First-principles data

Calculations on Pd6BBi2 in Fm-3m with LAK yield a density of states within about 0.2 eV of the Fermi level of 0.431 states/eV per atom.
Calculations on K₂InBiI₆ in R3, No. 146 with mBEEF yield a mean electron mass of 0.28 m_e.